NbPt in #129 | DFT (PBEsol) | bulk modulus 235 GPa
CuIn<sub>5</sub>S<sub>4</sub>Se<sub>4</sub> in #111 | DFT (PBEsol) | bulk modulus 34 GPa